First-principles data

Within RPBE, cobalt at the coincidence-lattice interface of ruthenium (0001) with the titanium-terminated (111) face of TiN (Γ = 1/1.01 atoms/nm², 16:13 interface supercell, twisted by 13.9°, TiN lattice strained 0.3% and 0.3%) (remark: not checked against measurements; an idealized interface, with no sites tried inside the TiN) is found to have an impurity segregation energy from substitutional solution in bulk ruthenium, energetically most favourable site (negative if bound) of -0.38 eV.